Computed values

RPBE ΔSCF on r2SCAN+rVV10 geometries run on Rh(111) (clean surface), surface Rh atom (bonded to H and 9 Rh; level with the adsorbate-free surface's top heavy atom; one of 4 alike) beside reacted SiH2(NMe2)2 (split into C4H12N2Si (on Rh) and 2 × H (on Rh)), at a coverage of 1.01/nm² (remark: its lab check passed, but had no case like this; other products may be lower) finished: Rh 3d5/2 binding energy (referenced to the Fermi level, calibrated to one measured line) = 306.81 eV, Rh 3d5/2 binding energy shift relative to the substrate peak = -0.41 eV